Calculated properties

Within r²SCAN+U, MgMn3Mo4O16 (magnesium manganese molybdenum oxide) (P2) is found to have a largest local moment of 4.11 μ_B, a net magnetization of 0.21 T and a lowest energy among non-FM spin configurations, referenced to FM of -5 meV per magnetic atom.
The (001) surface plane of CoInGaO4 (cobalt indium gallium oxide) (P2/m) was studied in r2SCAN, where its γ_surf equals 0.61 J/m^2.